Simulation summary

r2SCAN-D4//ωB97X-D3(BJ) run on electron-induced dipolar dissociation of gaseous V(CF3)Cl3 into Cl⁻ and rearranged V(CF3)Cl2⁺ (remark: not checked against measurements) finished: thermodynamic threshold (T = 0 K) = 7.64 eV
DFT-r2SCAN run on Zn and Ti co-doped wurtzite AlN (4.17% and 4.17% of cation sites, respectively), stress-free, one quasi-random Al44Zn2Ti2N48 cell, uniform polarization reversal through the layered hexagonal structure (remark: not checked against measurements) finished: polarization reversal barrier = 214.4 meV per formula unit, end-point energy difference of the switching path (final minus initial) at fixed dopant arrangement = 2.0 meV per formula unit, half the switched polarization along c = 133.1 μC/cm2
harmonic transition-state theory on rev-vdW-DF2 run on the reaction Hf(NH)I* → Hf(HI)N* on Hf/N-terminated HfN(100) (remark: this method missed its lab check on barriers; the program warned about an electronic state) finished: lg(k_fwd/s⁻¹) at 200 °C = -20.9, lg(k_fwd/s⁻¹) at 300 °C = -14.8, lg(k_fwd/s⁻¹) at 400 °C = -10.6, log10 of the reverse rate constant in s⁻¹ at 300 °C = 10.8
DFT (LDA) run on polar Pca2₁ phase of Hf0.5Zr0.5O2 with 6.25 cat.% Gd and 6.25 cat.% Ta, stress-free, one quasi-random Hf14Zr14Gd2Ta2O64 cell, single domain, axis 1 the long one and 3 along the polarization as counted from fluorite (remark: not checked against measurements) finished: piezoelectric coefficient d33 = -3.3 pm/V, piezoelectric coefficient d31 = -1.2 pm/V, piezoelectric coefficient d32 = -2.2 pm/V, piezoelectric coefficient d15 = -1.7 pm/V, piezoelectric coefficient d24 = 8.9 pm/V, thin-film piezoelectric coefficient d33,f along c, substrate-clamped = -4.53 pm/V
DFT-r2SCAN run on amorphous InGaO_x (In/Ga = 3/1), O atom (bonded to 3 In and 1 Ga; 3.65 Å from the defect) at interstitial H (charge +1; as a hydroxyl; nearest metals Ga at 2.5 Å, In at 2.7 Å, Ga at 2.9 Å, Ga at 3.2 Å and In at 3.2 Å) (remark: such values missed their lab check; a learned potential made the glass) finished: ¹⁷O C_Q = -3.59 MHz, EFG asymmetry parameter η = 0.06
r2SCAN+rVV10 run on α-AlF3(01-12) at its fivefold site, ligand transfer F* + SiHCl(CH3)2 → Cl* + SiHF(CH3)2, which hands Cl to a top Al atom (originally bonded to 5 F), 1.92 nm² cell (remark: not checked against measurements; the ligand ends on another atom) finished: energy change of reaction, separated reactants to products after desorption = -0.04 eV, reaction energy of the product desorption step = 0.91 eV
binary-encounter-Bethe (BEB) theory on Hartree-Fock orbitals with an ωB97M-V threshold run on gaseous SiCl3(OCH2CF3), name: trichloro(2,2,2-trifluoroethoxy)silane (remark: not checked against measurements) finished: maximum total electron-impact ionization cross section = 17.6 Å², incident electron energy at maximum ionization cross section = 90 eV
rev-vdW-DF2//r2SCAN+rVV10 run on MgCl2(s) (R-3m), etch reaction MgCl2(s) + 2 CO(g) → MgCl2(CO)2(g) (remark: only r2SCAN+rVV10 has a lab check's verdict) finished: overall reaction energy per removed atom = 1.60 eV
r2SCAN-D4//ωB97X-D3(BJ) run on gas-phase reaction MoOCl4 + Si(O)(OSiH3)2 → MoO(OSiCl(OSiH3)2)Cl3, second reactant: a molecular model of a silanone, which is an Si=O; surface modeled: silica (remark: not checked against measurements; the new group bends back onto the metal, which a surface may not allow) finished: ΔH of reaction at 298 K = -299.7 kJ mol⁻¹
scalar-relativistic LDA run on Xe–W pair (neutral atoms, isolated), lowest electronic state found, relative to the separate atoms (remark: not checked against measurements) finished: two-body interaction energy at 0.4 Å separation = 8513.0 eV, two-body interaction energy at 0.45 Å separation = 5891.0 eV, two-body interaction energy at 0.5 Å separation = 4216.7 eV, two-body interaction energy at 0.6 Å separation = 2318.4 eV, two-body interaction energy at 0.7 Å separation = 1331.6 eV, two-body interaction energy at 0.8 Å separation = 790.7 eV
ωB97X-D3(BJ) run on post-reactive complex for Ga(CH3)3 + Al(CH3)2Cl → Ga(CH3)2Cl + Al(CH3)3 (ligand exchange, gas phase), singlet finished: ΔS(298 K, 1 bar) relative to separated reactants = -182.3 J/(mol K), Hirshfeld fragment charge (first reactant) = 0.09 e
r2SCAN+rVV10 run on a single Mo adatom on Mo(110) with Bi in a quarter of its top layer (remark: not checked against measurements; the adatom is metastable, as it's lower once it enters or rearranges the surface; it may sink or react before it hops; the adatom is partly embedded, or the surface buckles under it; the added element's arrangement is assumed) finished: lowest-barrier direction's hop activation energy = 1.092 eV, ΔE_hop, second easiest direction = 1.307 eV, E_exch, barrier for swapping with a top-layer atom = 0.334 eV